## rhombohedral MnBi$_{2}$Se$_{4}$
vdW-DF2 results
magnetic moment per atom: 0.71 μB/atom

## Nb$_{2}$WReS$_{8}$ (space group P3m1)
LDA results
magnetic moment per atom: 0.00 μB/atom

## Ni$_{2}$Cu (space group I4/mmm), (001)-plane biaxial strain: +2%
LDA (VWN) results
magnetic moment per atom: 0.29 μB/atom

## Na$_{6}$VMn$_{2}$F$_{18}$ (space group P-3m1)
PBE+U results
magnetic moment per atom: 0.26 μB/atom

## Co$_{3}$Ag (space group P-6m2), lattice parameters set to Co$_{3}$Pd values
r2SCAN results
magnetic moment per atom: 1.32 μB/atom

## Al$_{2}$CoCu (space group P4/mmm)
WC results
magnetic moment per atom: 0.06 μB/atom

## NaCoSi2O6 (space group C2/c)
PBE+U results
magnetic moment per atom: 0.00 μB/atom

## Na$_{2}$NiV$_{2}$F$_{14}$ (space group C2/m)
PBE+U results
magnetic moment per atom: 0.10 μB/atom

## Mg$_{4}$VN$_{4}$ (space group P-43m), (001)-plane biaxial strain: +1.2%
LDA results
magnetic moment per atom: 0.11 μB/atom

## Co3Pt2Cu3Al8 (space group Pmm2), +2.4% biaxial strain in the (001) plane
LDA results
remark: doubtful: the run may have ended in a false, metastable or unconverged electronic or spin state
magnetic moment per atom: 0.01 μB/atom

## Ta$_{2}$CrC$_{3}$ (space group P-3m1)
WC results
magnetic moment per atom: 0.28 μB/atom

## MgCoO$_{2}$ (space group P3m1), lattice parameters set to MgMnO$_{2}$ values
WC results
magnetic moment per atom: 0.75 μB/atom

## Fe$_{3}$Ni$_{3}$Se$_{4}$ (space group Cm)
PBE results
magnetic moment per atom: 0.90 μB/atom

## Fe2PdZn (space group P4/mmm)
r2SCAN results
remark: not the ground state
magnetic moment per atom: 0.00 μB/atom

## Bi$_{2}$RuFeO$_{6}$ (space group C2/m), P = 4.5 GPa
HSE03 results
magnetic moment per atom: 0.60 μB/atom

## CsCl-type CoSi
PBEsol results
magnetic moment per atom: 0.27 μB/atom